Simulation summary

- AlNi2Mo [P6_3/mmc, #194]: PBEsol (remark: doubtful) electrical resistivity at 300 K 127.4 μΩ·cm